First-principles data

## the reaction Ti(CH3CH(CH3)O)3(NH)* → Ti(CH3CH(CH3)O)2(NH)* + CH3CH(CH3)O* on N/Ti-terminated TiN(100)
optB88-vdW//rev-vdW-DF2 results
remark: this method puts whole depositions too far uphill
ΔE_rxn (species adsorbed separately): 1.00 eV